Computed values

formula  case  method  remark  out-of-plane IR intensity per cell [km/mol]
(101) surface of α-cristobalite SiO2 with 4.9 Q³ silanols/nm²  band of the antisymmetric C-H stretch of CH3 bonded to Si (6 modes per cell) at the reacting site before the step O-SiMe3* + Sn(NMe2)4 → O-Sn(NMe2)3* + SiMe3(NMe2) (earlier: SiMe3(NMe2) binds at O-H and loses NMe2 as HNMe2), 1.6 nm² cell  r2SCAN+rVV10  not checked against measurements  17